{"compound": "PbCd5Se6", "space_group": "R3", "system": "neutral Se interstitial, 24-atom cell, from the pure elements", "method": "r²SCAN+rVV10", "formation energy [eV]": 0.89}
{"compound": "monoclinic Mn6Sn2CN", "space_group": "C2/m", "method": "HSE06", "remark": "doubtful: it relaxed to a cell whose proportions differ from the given one's by over 8%", "calculated band gap [eV]": 0.00}
{"compound": "orthorhombic Rh4Pd(001) slab", "space_group": "Immm", "system": "6.7 Å thick layer", "method": "r²SCAN", "⟨d_NN⟩ [Å]": 2.570, "vertical distance between the film's topmost and bottommost nuclei [Å]": 5.178, "minimum atomic pair distance r_min [Å]": 2.565}
{"compound": "trigonal Sr2Au3Ga6", "space_group": "P31m", "system": "neutral V_Au defect, 33-atom supercell", "method": "LDA", "density of states within about 0.4 eV of the Fermi energy [states/eV per atom]": 0.417}
{"compound": "TiRuRhAl", "space_group": "F-43m", "method": "PET-OMAD-S (machine-learned potential)", "bulk modulus K [GPa]": 206}
{"compound": "tetragonal InGaWO6(100) slab", "space_group": "P-42_1m", "system": "9.4 Å thick layer", "method": "r²SCAN", "valence band maximum below the vacuum level [eV]": 7.71}
{"compound": "tetragonal BaCoGe", "space_group": "P4/nmm", "method": "r²SCAN", "ΔE_f [eV/atom]": -0.34}
{"compound": "L12 zirconium trialuminide(111) slab", "space_group": "Pm-3m", "system": "7.1 Å thick layer", "method": "HSE06", "vacuum work function [eV]": 4.57, "lab value": "ZrAl3 (phase not stated): work function 3.31 eV (1400 K, approximate)"}
{"compound": "rhombohedral Ti2InN", "space_group": "R-3m", "system": "Sn_In defect, site fraction 1/7", "method": "LDA", "density of states within about 0.4 eV of the Fermi energy [states/eV per atom]": 0.605}
{"compound": "orthorhombic SrH4N2", "space_group": "Fddd", "system": "Lu_Sr defect, site fraction 1/4", "method": "MS0", "remark": "doubtful", "total spin moment m_s of the cell [μ_B]": 0.333, "maximum spin magnetic moment on a single atom [μ_B]": 0.011}
{"compound": "monoclinic Hf6C3N2O", "space_group": "C2/m", "method": "PBEsol", "bulk modulus K [GPa]": 254}
{"compound": "triclinic La5Lu3Si8O28", "space_group": "P1", "method": "SG4", "hole conductivity effective mass (directional harmonic mean) [m0]": 5.320}
{"compound": "SrCa2Cu9", "space_group": "C2/m", "system": "(100) surface, 8.4 Å film", "method": "PBEsol", "surface energy γ [J/m²]": 1.04}
{"compound": "MgNi2In", "space_group": "P63/mmc", "system": "(10-10) surface, 7.4 Å film", "method": "HSEsol", "calculated band gap [eV]": 0.00}
{"compound": "orthorhombic yttrium(III) telluride (Y2Te3)", "space_group": "Fddd", "system": "(001) face, 12.9 Å thick layer", "method": "HISS", "calculated band gap [eV]": 2.04}
{"compound": "tetragonal zirconium germanate (ZrGeO4)", "space_group": "I4_1/amd", "system": "(110) face, 7.1 Å thick layer", "method": "HSE06", "⟨d_NN⟩ [Å]": 1.816, "vertical distance between the film's topmost and bottommost nuclei [Å]": 6.672, "minimum atomic pair distance r_min [Å]": 1.738}